DFT results

Formula & System & Method & Remark & Quadrupole coupling C_Q of ⁶⁷Zn [MHz] \\
\hline
glassy InGaZnO$_{4}$ & Zn atom (bonded to 3 O and 1 H; to 4 O without the defect; 2.00 Å from the defect) at an O vacancy holding one H (charge +1; as H on metal; the missing O was bonded to 1 In, 1 Ga and 1 Zn; nearest metals Ga at 1.7 Å, Zn at 2.1 Å, In at 2.3 Å, Zn at 2.8 Å and Zn at 3.0 Å) & LAK on r2SCAN geometries & such values missed their lab check; a learned potential made the glass & 42.1 \\